formula  space group  system  theory  remark  result
InGa3Al8As12  Cm  -  SCAN  doubtful: it includes the strain energy of another functional's geometry  energy of formation -0.52 eV per atom
Ag<sub>2</sub>BaIn<sub>2</sub>  Cmme, No. 67  Cs<sub>Ba</sub> defect, 1-in-6 replacement  r²SCAN  -  lattice constant a 6.818 Å; lattice constant b 6.844 Å; lattice constant c 11.72 Å; mean distance from the doped site to its 16 nearest neighbours 3.813 Å; change in volume per atom 1.246 %
C<sub>3</sub>Cr<sub>2</sub>Hf<sub>2</sub>  R3m, No. 160  Sc<sub>Hf</sub> defect (3-fold site), 25% Sc-doped  GGA-PBEsol  doubtful  lattice constant a 3.142 Å; lattice constant c 27.72 Å; mean distance from the doped site to its 3 nearest neighbours 2.193 Å; change in volume per atom 0.389 %
Al<sub>9</sub>Cu<sub>2</sub>Ni<sub>2</sub>Pt<sub>2</sub>  P-3m1, No. 164  Zn<sub>Al</sub> defect (next to 6 Ni), 1-in-27 replacement  optB88-vdW  -  density of states within about 0.4 eV of the Fermi level 0.222 states/eV per atom
CuNi<sub>4</sub>  I4/m, No. 87  (110) facet, 3.9-Å-thick slab  HSE12s  -  calculated band gap 0.00 eV
Co<sub>4</sub>Nb<sub>3</sub>Si<sub>4</sub>Ta  Pmm2, No. 25  -  PET-OMat-S (machine-learned potential)  -  highest zone-centre vibration of the computed cell 406.2 cm⁻¹
Mg3YSc3  P63/m  (0001) surface, 10.5 Å film  GGA-PBEsol  -  work function 3.75 eV
CaGeN<sub>2</sub>SiSr  Pm, No. 6  -  PET-OMat-S (machine-learned potential)  doubtful: the cell and its end members may not have kept one structure  energy of mixing from SrCaGe2N2 and SrCaSi2N2 in the P21/m structure 18.16 meV/atom
BaCa<sub>4</sub>Sr<sub>8</sub>  -  (100)-oriented film, about 7 Å thick, orientation given in the ordered crystal's axes, with europium in place of the outermost calcium  GGA-PBEsol  -  net moment 1.15 μB per atom
AlPd<sub>2</sub>Sr  Pmmn, No. 59  (100) facet, 8.6-Å-thick slab  vdW-DF  -  density of states within about 0.2 eV of the Fermi level 0.425 states/eV per atom
AsAuCs<sub>2</sub>  Cmcm, No. 63  neutral V<sub>Au</sub> defect, supercell size: 32 atoms  GGA-PBEsol  doubtful: the moment doesn't fit the electron count, so bands are partly filled on this k-mesh  net spin moment of the cell 0.723 μB; largest spin moment on one atom 0.117 μB
Al<sub>2</sub>Ru  I4/mmm, No. 139  Sb<sub>Al</sub> defect, 1-in-32 replacement  MACE-MPA-0 (machine-learned potential)  -  substitution energy 2.00 eV